formula, symmetry, case, theory, remark, result
CoB, I41/amd, "(110) surface, 5.2 Å film", hybrid DFT (HSE06), -, density of electronic states g(E) within roughly 0.2 eV on either side of the Fermi level 0.322 states/eV per atom
(0001) Ir7Rh2 surface, "P-31m, #162", 13.2 Å film, DFT-PBEsol, -, density of electronic states g(E) within roughly 0.2 eV on either side of the Fermi level 1.196 states/eV per atom
FePt2Au, -, "(11-20)-oriented film, about 8 Å thick, with Cu for the outermost Au", DFT-PBEsol, -, density of electronic states g(E) within roughly 0.2 eV on either side of the Fermi level 0.773 states/eV per atom; spin polarization ratio near the Fermi energy -37.25 %; highest spin moment of any atom 3.114 μB
Ni3Sn2, "R-3m, #166", -, hybrid DFT (HSE06), -, density of electronic states g(E) within roughly 0.2 eV on either side of the Fermi level 0.405 states/eV per atom
(001) B1 uranium arsenide surface, -, 8.5 Å film, rVV10, -, density of electronic states g(E) within roughly 0.2 eV on either side of the Fermi level 2.210 states/eV per atom; spin polarization ratio near the Fermi energy 75.14 %; highest spin moment of any atom 2.038 μB
(11-20) CaPtZn2 surface, "R3m, #160", 4.4 Å film, DFT (r2SCAN), -, density of electronic states g(E) within roughly 0.2 eV on either side of the Fermi level 0.527 states/eV per atom
BaBi5, Immm, "(100) surface, 7.6 Å film", DFT-PBEsol, -, density of electronic states g(E) within roughly 0.2 eV on either side of the Fermi level 0.688 states/eV per atom
(11-20) LaNiCu2 surface, "R3m, #160", 8.2 Å film, DFT (r2SCAN), -, density of electronic states g(E) within roughly 0.2 eV on either side of the Fermi level 0.611 states/eV per atom
NiAl2, -, "(100)-oriented film, about 8 Å thick ({100} on the underlying tetragonal axes), with In for the outermost Al", DFT (LDA), doubtful, density of electronic states g(E) within roughly 0.2 eV on either side of the Fermi level 0.370 states/eV per atom
(101) Ca4AuZn surface, "P4/mmm, #123", 10.5 Å film, mTASK, -, density of electronic states g(E) within roughly 0.2 eV on either side of the Fermi level 0.754 states/eV per atom
(001) Mg5Au6Ga surface, "Immm, #71", 13.9 Å film, DFT (r2SCAN), -, density of electronic states g(E) within roughly 0.2 eV on either side of the Fermi level 0.282 states/eV per atom
(100) Rh3Pt surface, "I4/mmm, #139", 3.8 Å film, hybrid DFT (HSE06), -, density of electronic states g(E) within roughly 0.2 eV on either side of the Fermi level 1.459 states/eV per atom
Ti2HfMoC4, C2/m, "(010) surface, 7.7 Å film", r²SCAN+SOC, -, density of electronic states g(E) within roughly 0.2 eV on either side of the Fermi level 0.364 states/eV per atom
HfTiMnRh, -, "(110) film, about 9 Å thick, with Cu for the outermost Mn", DFT (r2SCAN), "doubtful: a missing or small moment may come from starting with too little spin, or none", density of electronic states g(E) within roughly 0.2 eV on either side of the Fermi level 0.655 states/eV per atom
(100) Ag2Cu3 surface, "P4/mmm, #123", 9.7 Å film, HISS, -, density of electronic states g(E) within roughly 0.2 eV on either side of the Fermi level 0.228 states/eV per atom
LaRuCo2, "R3m, #160", -, AM05, -, density of electronic states g(E) within roughly 0.2 eV on either side of the Fermi level 1.041 states/eV per atom; average vF 2.356 10⁵ m/s; spin polarization ratio near the Fermi energy -31.30 %; highest spin moment of any atom 1.143 μB